DFT results

RPBE gives a sheet of SnO (uniaxial strain of +2.4% in the sheet plane, transverse to the shortest primitive vector) an ionization potential (IP) of 5.16 eV. GGA-PBEsol gives w-BN (space group P63mc) (+0.75% biaxial strain in the (0001) plane) a strain energy per atom of 2.151 meV atom⁻¹ and an average of the two in-plane principal stresses (tension taken as positive) of 7.829 GPa. GGA-PBE predicts that Ga3As2Sb (space group P3m1) (+1% (0001) biaxial strain) has an out-of-plane strain normal to (0001) of -0.452 %. r²SCAN gives MnFe2Pd4Pt5 (space group Pmm2) (uniaxial [010] strain of -1%) a mean density of states in a window of roughly ±0.4 eV centred on E_F of 0.656 states/eV per atom, a spin polarisation near the Fermi level of -19.24 % and a highest spin moment of any atom of 4.008 μ_B. GW (G₀W₀@LDA) predicts that HfSnS4 (space group P-3m1) (at 1 GPa) has a theoretical E_g of 1.70 eV. PBEsol+D3(BJ)-ATM gives zinc blende BeS (uniaxial [001] strain of -1%) a theoretical smallest direct gap of 5.508 eV. Tersoff (force field) gives Ge3Si (space group P3m1) (-1% uniaxial strain along [0001]) a lowest zone-centre optic mode frequency (negative when imaginary) of 117.9 cm-1. AM05 predicts that CuFePt2F12 (space group P-1) (remark: doubtful: it includes the strain energy of another functional's geometry) has a formation energy from the elements of -1.61 eV atom⁻¹.